formula & space group & case & functional & remark & result & expt. \\
\hline
ZrSe$_2$S & #11 & - & optB86b-vdW & - & magnetization M 0.00 μB/atom & - \\
CuAu & #141 & (111) surface plane & DFT (r2SCAN) & - & vacuum work function 4.78 eV & - \\
MgAl2O4 & P4122 & (110) surface & DFT (r2SCAN) & - & ionization energy 6.43 eV & - \\
CaPtGa$_2$ & #63 & (010) surface plane & DFT (r2SCAN) & - & surface energy 0.90 J m-2 & - \\
CoNiGa$_2$ & #225 & - & DFT (r2SCAN) & - & modulus of rigidity 77 GPa; E 202 GPa & - \\
MoZn$_4$In$_7$Sn$_4$Sb$_{15}$Cl & #1 & - & r2SCAN+rVV10 & - & largest local moment 1.97 Bohr magnetons; magnetization 0.00 T; E(lowest non-FM order) − E(FM) -1.6 meV per magnetic atom & - \\
LiCuMg$_2$Te$_3$ & #63 & - & DFT (r2SCAN) & - & heat of formation -0.80 eV/atom & - \\
anhydrite (calcium sulphate) & #63 & - & r2SCAN+rVV10 & - & bulk elastic modulus 73 GPa & bulk modulus 54.38 GPa (anhydrite, 298 K) \\
rock-salt europium(II) oxide & - & - & DFT (r2SCAN) & - & modulus of rigidity 66 GPa; E 163 GPa & - \\
Rb$_2$CdSnS$_4$ & #15 & - & DFT (r2SCAN) & - & bulk elastic modulus 25 GPa & - \\
Li$_4$MgN$_2$ & #186 & - & DFT (r2SCAN) & - & magnetization M 0.00 μB/atom & - \\
La$_{23}$TcO$_{25}$(O$_2$)$_{11}$F & #6 & - & DFT (r2SCAN) & - & bulk elastic modulus 120 GPa & - \\
TiMnAl & #74 & (211) surface plane & DFT (r2SCAN) & - & vacuum work function 4.11 eV & - \\
CsPt2Ge & P63/mmc & - & DFT (r2SCAN) & - & average volume per atom 27.3 A^3/atom & - \\
Ba$_3$VO$_5$ & #130 & - & DFT (r2SCAN) & - & theoretical E$_g$ 0.53 eV & - \\
Ru16Si16H & I4/mmm & no spin & DFT (r2SCAN) & - & average volume per atom 12.2 A^3/atom & - \\
TbMoSi & Pmmn & - & DFT (r2SCAN) & - & heat of formation -0.58 eV/atom & - \\
Ba$_2$VS$_4$ & #62 & - & DFT (r2SCAN) & - & average volume per atom 27.1 A^3/atom & - \\
CoMnSnF$_6$ & #146 & (01$\bar{1}$5) surface plane & DFT (r2SCAN) & perhaps lowered by a distortion & surface energy 0.35 J m-2 & - \\
rocksalt-derived Mg$_2$NbN$_3$ & #12 & - & DFT (r2SCAN) & - & theoretical E$_g$ 1.19 eV & - \\
Ca2Pt & Pnma & (010) surface & DFT (r2SCAN) & - & vacuum work function 2.74 eV & - \\
Ba4Pd2TiO8 & Immm & - & hybrid DFT (HSE06) & - & magnetization M 0.00 μB/atom & - \\
Mg3B4 & Immm & (010) surface & DFT (r2SCAN) & - & adsorption energy E$_{ads}$ of H at the r2SCAN level -0.82 eV; CH$_3$ adsorption energy (r2SCAN) 0.60 eV; atomic hydrogen adsorption energy minus CH$_3$ adsorption energy from the r²SCAN meta-GGA -1.42 eV & - \\
LaCdSb$_2$ & #129 & - & r2SCAN+rVV10 & - & crystal density 7.41 g/cm³; E$_{hull}$ (compound itself excluded from the hull) 66 meV/atom; E$_{coh}$ per atom 3.56 eV/atom; N(E$_F$) 0.58 per eV per atom & - \\